First-principles data

ring-closed C(CH(CH3)2)CH2CH2C(CH3)CHCH adsorbed on ruthenium (10-11) by detailed balance with unit sticking on optB88-vdW//rev-vdW-DF2 (remark: the same calculation in rev-vdW-DF2 missed its lab check on binding energies; some starts fell apart, so it may be short-lived) -> base-10 logarithm of the desorption rate constant in s⁻¹ at 200 °C -11.3, base-10 logarithm of the desorption rate constant in s⁻¹ at 300 °C -6.0, base-10 logarithm of the desorption rate constant in s⁻¹ at 400 °C -2.3
Zn(C2H5)2 adsorbed on Mo(110) by detailed balance with unit sticking on rev-vdW-DF2 (remark: this method missed its lab check on binding energies; some starts fell apart, so it may be short-lived) -> base-10 logarithm of the desorption rate constant in s⁻¹ at 200 °C -1.0, base-10 logarithm of the desorption rate constant in s⁻¹ at 300 °C 2.0, base-10 logarithm of the desorption rate constant in s⁻¹ at 400 °C 4.2